Simulation summary

Within r2SCAN+rVV10, Cs3Ce3MnS8 [No. 166] is found to have a mean Bader charge (Cs) of 0.81 e, a mean Bader charge (Ce) of 1.96 e, a mean Bader charge (Mn) of 1.30 e and a mean Bader charge (S) of -1.20 e.

Within r²SCAN, ordered Y3GeSe1.5S0.5 [No. 12] is found to have a volume of 24.2 Å³ per atom.

Within r²SCAN, AcAgOS [No. 129] is found to have a distance to the next valence band of 0.00 eV.

Li2CuCoF6 [P21/c] was studied in r2SCAN+U, where its mean Bader charge (Li) equals 0.92 e, its mean Bader charge (Cu) equals 1.40 e, its mean Bader charge (Co) equals 1.55 e and its mean Bader charge (F) equals -0.80 e.

Within r²SCAN, MgHgP2O7 [No. 2] is found to have a mean electron mass of 0.63 electron masses.

Within r²SCAN, VNi4Ga [No. 12] is found to have a states at the Fermi level per eV per atom of its element (V 3d) of 0.90, a states at the Fermi level per eV per atom of its element (Ni 3d) of 0.53, a states at the Fermi level per eV per atom of its element (Ga 4s) of 0.086 and a states at the Fermi level per eV per atom of its element (Ga 4p) of 0.18.

CaIr4Ge2 [No. 136] was studied in r²SCAN, where its mean Bader basin volume (Ca) equals 12.8 Å³, its mean Bader basin volume (Ir) equals 18.7 Å³ and its mean Bader basin volume (Ge) equals 14.2 Å³.

Cs3Ag4Cl9 [R-3m] was studied in r2SCAN+rVV10, where its volume equals 26.9 Å³ per atom.